Simulation summary

We ran r²SCAN on C interstitial at the asymmetric Σ33 (-2 -13 5)/(-3 -3 2) grain boundary in bcc Mo (misorientation angle 33.6°) (site no. 48 of 76 in order of increasing energy from a machine-learning potential, 0.72 solutes per nm²) and found that its shortest C-Mo distance is 1.95 Å, its Bader charge of the C solute is -1.56 e and its Voronoi volume of the C solute is 9.4 Å³.